Calculated properties

MnFeNi₆ in P4/mmm, external pressure of 10 GPa by WC → magnetization M 1.2 μB per atom
GeSi₂N₄ in P2₁/m, uniaxial strain ∥ [010]: -1% by GFN1-xTB (tight binding) → calculated smallest direct gap 3.861 eV